{"compound": "Co at the Σ27 (115)[1-10] symmetric tilt grain boundary in fcc Cu", "system": "substituting for Cu, 3.01 solute atoms per nm²", "method": "DFT (LDA)", "remark": "may depend on the cell's size; the solute's site lies off the boundary plane", "cobalt solute magnetic moment [μ_B]": 1.45}
{"compound": "α-aluminum oxide", "space_group": "R-3c, no. 167", "system": "P dopant on an O site (P(O)), net spin 0 μB at charge +3 and 1 μB at charge +2, in a metastable form at charge +2", "method": "DD-r2SCAN", "remark": "it has rearranged away from the named sites; one charge is never the lowest (negative U); such values missed their lab check", "vertical optical emission energy, conduction band to defect, charge +3 before capture [eV]": 2.39, "vertical photoionization energy for electron emission from charge state +2 [eV]": 6.00, "vertical emission energy for radiative hole capture at charge state +2 [eV]": 4.15, "vertical photoionisation energy for hole release from charge state +3 [eV]": 7.76}
{"compound": "extra Ga atom in hydrogenated amorphous silicon carbide (SiC:H) with 42% H", "system": "Fermi level at mid-gap", "method": "HSE06 on r2SCAN geometries", "remark": "not checked against measurements; the glass is a bond-switching model; no lower charge was tried", "equilibrium charge state [e]": 0.00}
{"compound": "gaseous RuO2Cl2", "system": "name: dichlorodioxoruthenium", "method": "ωB97M-V//ωB97X-D3(BJ)", "Ru 4d character of the orbital vacated on vertical ionization [%]": 45, "Cl 3p character of the orbital vacated on vertical ionization [%]": 36, "O 2p character of the orbital vacated on vertical ionization [%]": 18, "r.m.s. radius of the orbital that loses an electron on vertical ionisation [Å]": 1.7}
{"compound": "polar orthorhombic (Pca21) ZrO2 with Ge on 12.5% of the cation sites, with the dopants clustered on neighbouring sites", "system": "stress-free, Zr28Ge4O64 cell", "method": "r2SCAN+rVV10", "average low-frequency dielectric constant at constant strain": 27.1, "static dielectric constant along the long a axis at fixed strain": 20.2, "static dielectric tensor component ε_22 at constant strain": 27.6, "ε_33^S (static, polar axis c)": 33.5}
{"compound": "the gas-phase reaction Ta(OH)4 → Ta(OH)3 + OH", "method": "PBE0-D3(BJ)", "Ta-O bond distance to the departing ligand in the reactant complex [Å]": 1.904, "summed Wiberg-Mayer bond order to the departing ligand": 0.98, "k_rel (relaxed force constant) of the bond undergoing dissociation [N/m]": 349, "q_Bader(LG), reactant (LG = leaving group) [e]": -0.63, "non-ZPE-corrected dissociation energy to fragments in their unrelaxed geometries [kJ mol⁻¹]": 524}
{"compound": "silicon", "system": "N–vacancy pair (Vac(Si)–N(Si)), in the lowest form on its migration path", "method": "hybrid DFT (HSE06)", "remark": "the same calculation in r2SCAN missed its lab check", "lowest principal value of the force dipole tensor at defect charge q = 0 (positive when it dilates the crystal) [eV]": -38.0, "P_2 (q = 0), elastic dipole tensor eigenvalue with P_1 ≤ P_2 ≤ P_3 (positive for expansion) [eV]": -21.3, "largest eigenvalue of the defect force-dipole tensor at charge 0 (positive when the defect expands the lattice) [eV]": -3.2}
{"compound": "gaseous GeMe3(NC4H8)", "system": "name: trimethyl(pyrrolidino)germane", "method": "ωB97M-V without VV10//ωB97X-D3(BJ)", "remark": "not checked against measurements", "electronic contribution to the mean static polarizability [Å^3]": 18.2}